DFT results

- amorphous In-Ga oxide (In:Ga = 1:2), Ga atom (neighbours O at 1.82, 1.84, 1.85 and 1.86 Å; nearest metal Ga at 2.97 Å; 6.5 Å from the defect) at an O vacancy holding one H (charge 0; as H on metal; the missing O was bonded to 2 In and 2 Ga; nearest metals Ga at 1.7 Å, Ga at 2.3 Å, In at 2.4 Å, In at 2.6 Å and Ga at 3.6 Å): r²SCAN (remark: not checked against measurements; a learned potential made the glass; it may ionize in a larger cell; this method's Ga and In couplings were 30 to 70% too small in two measured radicals; the isotropic part lacks core polarization; this form is never the stable one in HSE06) isotropic hyperfine parameter for ⁶⁹Ga 181 MHz, ⁶⁹Ga hyperfine tensor principal component with the smallest absolute value 176 MHz, ⁶⁹Ga HFC tensor principal value of intermediate magnitude 176 MHz, largest-magnitude principal value of the ⁶⁹Ga hyperfine tensor 191 MHz